Simulation summary

gaseous MgH(OEt), name: ethoxohydridomagnesium
functional: ωB97M-V without VV10//ωB97X-D3(BJ)
dipole moment: 0.18 D

niobium (Im-3m, #229), Nb-site Sn at the energy barrier top for 1/2[1-11] shear on (110)
functional: RPBE on r²SCAN geometries
remark: not checked against measurements
segregation energy at the site closest to the fault plane (negative = bound): 0.016 eV

InGaZnO₄ in a low-density amorphous state at 5.24 g/cm³, In atom (bonded to 4 O; to 5 O without the defect; 2.19 Å from the defect) at an O vacancy (charge 0; the missing O was bonded to 2 In and 2 Zn; nearest metals In at 1.8 Å, In at 2.2 Å, Zn at 2.5 Å and Zn at 2.6 Å)
functional: HSE06 on r²SCAN geometries
remark: such values missed their lab check, which had only other elements; a learned potential made the glass
¹¹⁵In quadrupolar coupling constant C_Q: -162 MHz

reaction Ni(PF₃)(g) + e⁻ → Ni⁻(g) + PF₃(g)
functional: r²SCAN-D4//ωB97X-D3(BJ)
remark: not checked against measurements; the double hybrid and the other functionals disagree
thermochemical threshold at 0 K: 0.66 eV

bare Co(0001), Si atom (bonded to 3 C and Cl) of intact adsorbed SiMe3Cl, coverage 1.19 per nm²
functional: r²SCAN on r²SCAN+rVV10 geometries
remark: at best metastable, as a reacted form is lower
net Bader charge of the silicon atom in the ground state: 2.79 e

amorphous In-Zn-O with In:Zn = 1:1, Zn atom (bonded to 4 O; 3.47 Å from the defect) at an O vacancy holding one H (charge +1; as H on metal; the missing O was bonded to 3 In and 1 Zn; nearest metals In at 2.0 Å, In at 2.3 Å, In at 2.5 Å, Zn at 2.6 Å and Zn at 2.6 Å)
functional: HSE06 on r²SCAN geometries
remark: such values missed their lab check; a learned potential made the glass
⁶⁷Zn quadrupole coupling constant (C_Q): 22.3 MHz

amorphous SiO₂ with 1.4 × 10¹⁴ free OH groups/cm², etch step (*O)3SiF + HF(g) → (*O)2SiF2 + *OH (HF breaking the Si-O back bond), at the Si that starts bonded to F at 1.58, O at 1.62, O at 1.64 and O at 1.66 Å, whose 1.66 Å bond breaks, 1.45 nm² cell
functional: transition-state theory on r²SCAN+rVV10
remark: this method missed its lab check on barriers; one patch of a glass that a learned potential made; one site of one small amorphous model; the surface is metastable, as it has a lower form
decadic logarithm of the barrier-crossing frequency per vacant site in s⁻¹ from the gas at 1 Torr and 25 °C: -2.0
decadic logarithm of the barrier-crossing frequency per vacant site in s⁻¹ from the gas at 1 Torr and 250 °C: -0.1
decadic logarithm of the barrier-crossing frequency per vacant site in s⁻¹ from the gas at 1 Torr and 600 °C: 0.9
log base 10 of the per-second reaction rate constant of the adsorbed species at 25 °C: 0.4
log base 10 of the per-second reaction rate constant of the adsorbed species at 250 °C: 5.4
log base 10 of the per-second reaction rate constant of the adsorbed species at 600 °C: 8.0

*CH₂C(C)CH₂ → *CH₂CC + *CH₂ on the Al-terminated (110) facet of Al₃Ta
functional: r²SCAN+rVV10//rev-vdW-DF2
remark: not checked against measurements
reaction energy at infinite separation of the adsorbed species: 0.55 eV

bimolecular gas-phase insertion step SiH₂ + YCl₃ → Y(SiH₂Cl)Cl₂
functional: PBE0-D3(BJ)//ωB97X-D3(BJ)
remark: the same calculation in ωB97M-V missed its lab check on transition metals' reaction enthalpies; the bond is only partly broken in the product
Δ_rH(298 K): -176.3 kJ mol⁻¹

amorphous In-Ga-Zn oxide (In:Ga:Zn = 1:3:2), O atom (neighbours Ga at 1.81 Å (which has 4 O), Zn at 1.93 Å (4 O), In at 2.09 Å (5 O)), defect-free, quenched sample 4
functional: r²SCAN
remark: not checked against measurements; a learned potential made the glass
initial-state O 1s core-level shift (CLS) from the mean O binding energy in the defect-free film: -0.18 eV

CF₂ on 4H-SiC(0001) terminated by one H atom per surface Si atom, coverage 1.02 per nm², intact
functional: rev-vdW-DF2//r²SCAN+rVV10
remark: not checked against measurements; at best metastable, as a reacted form is lower in r2SCAN+rVV10
E_slab+ads − E_slab − E_ads,free: -0.10 eV

the reaction SiBrCl2* → SiCl2* + Br* on Si-terminated C54-TiSi2(111)
functional: RPBE//rev-vdW-DF2
activation energy from the adsorbed reactant: 0.05 eV

hydrogen-passivated silicon (110) surface, reaction PH3(g) + H* → PH2* + H2(g) (exchange with a surface group; the two bonds swap partners) at a surface Si atom, 1.25 nm² cell
functional: transition-state theory on ωB97M-V//r²SCAN+rVV10 with a CCSD(T) cluster correction
remark: not checked against measurements
log10 of the number of barrier crossings per second per free site from the gas at 1 Torr, 400 °C: -15.0
log10 of the number of barrier crossings per second per free site from the gas at 1 Torr, 600 °C: -10.8
log10 of the number of barrier crossings per second per free site from the gas at 1 Torr, 800 °C: -8.1
log10 of the number of barrier crossings per second per free site from the gas at 1 Torr, 1000 °C: -6.2

amorphous HfO₂ with 6.7×10¹⁴ OH/cm², HfCl4 adsorbed on a full inhibitor layer of trimethoxy(propyl)silane (bound by Si(nPr)(OMe)3 + H* → SiC5H13O2* + CH4O; 2.5 per nm²), 1.19 nm² cell
functional: transition-state theory on optB88-vdW//r²SCAN+rVV10
remark: not checked against measurements; it binds more strongly between the inhibitors; one patch of a glass that a learned potential made; rates may be too high at low temperature; with estimated vibrations
Arrhenius parameter E_a of molecular desorption at 250 °C: 1.14 eV
log10 of the rate constant for non-dissociative desorption in s⁻¹ at 150 °C: 4.6
log10 of the rate constant for non-dissociative desorption in s⁻¹ at 250 °C: 7.2
log10 of the rate constant for non-dissociative desorption in s⁻¹ at 350 °C: 8.9

Si₃₂P₄O₇₄ model of phosphosilicate glass with one phosphorus atom per eight silicon atoms, reaction P-O + H2O → P-OH + H-O of one molecule with one P-O bond, at one 1.57 Å bond picked as typical, with the attacked P bonded to 4 O, and the leaving O to 1 P and 1 Si at an angle of 132° to the bond, with the molecule beside it, before it reacts
functional: r²SCAN+rVV10
remark: the glass is a bond-switching model
Bader effective charge of the P being attacked: 3.76 e
Bader charge on the leaving O atom: -1.59 e
Bader charge on the O atom of the molecule: -1.27 e
Bader charge q(H) of the transferred atom: 0.66 e

polar o-HfO₂ with 6.25% of the cations replaced by Y and 1.56% of the O sites left vacant as compensation, (111) film at -3% biaxial strain, one quasi-random Hf30Y2O63 cell, single domain, axis 1 the long one and 3 along the polarization as counted from fluorite
functional: GGA-PBEsol
remark: not checked against measurements
e33 piezoelectric coefficient: -1.89 C/m²
e31 piezoelectric coefficient: -0.73 C/m²
e32 piezoelectric coefficient: -1.55 C/m²
e15 piezoelectric coefficient: -0.03 C/m²
e24 piezoelectric coefficient: 0.82 C/m²